Simulation summary

FeLa2O6Sc (space group R-3), -3% strain applied along the [0001] axis; DFT (PBE) (remark: doubtful: the run may have ended in a false, metastable or unconverged electronic or spin state); volume: 12.1 Å³ per atom
FeMn2Ni (space group P4/mmm), -0.75% strain applied along the [110] axis; MEAM (force field); volume: 11.8 Å³ per atom
CrNbSe4, 2D form, under an in-plane biaxial strain of -1.2%; DFT (PBEsol); work function: 5.02 eV
BiSb3Se6 (space group R3m); PBE+D3(BJ); volume: 26.7 Å³ per atom